| formula | system | method | remark | result |
|---|---|---|---|---|
| T-phase (P42/nmc) HfO2 (110) film with 4 layers of metal ions and vacuum on both sides | indexed in a 3.6 × 3.6 × 5.2 Å basis, double-sided H2O adsorption, 2 per side per 26 Å² cell | LDA on r2SCAN+rVV10 geometries | not checked against measurements | energy relative to the bulk monoclinic (P21/c) phase and free H2O at 0 K -159.2 meV per cation; energy of the crystal that it was cut from relative to the bulk monoclinic (P21/c) phase 114.6 meV per cation |
| free-standing (110) slab of polar orthorhombic (Pca21) ZrO2 with 8 cation layers | bulk P along [001], H2O surface density of 2 per 37 Å² on each of the two faces | PBEsol on r2SCAN+rVV10 geometries | not checked against measurements | energy relative to the bulk monoclinic (P21/c) phase and free H2O at 0 K 72.8 meV per cation; energy of the crystal that it was cut from relative to the bulk monoclinic (P21/c) phase 52.3 meV per cation |
| T-phase (P42/nmc) Hf0.5Zr0.5O2 (101) film with 5 layers of metal ions and vacuum on both sides | Miller indices referred to a 3.6 × 3.6 × 5.2 Å cell, alternating Hf and Zr planes, 3 H2O adsorbed per 45 Å² cell on each surface | one-shot HSE06 on r2SCAN+rVV10 orbitals and geometries | not checked against measurements; it may have no barrier to the lower form; only metastable | energy relative to the bulk monoclinic (P21/c) phase and free H2O at 0 K 127.5 meV per cation |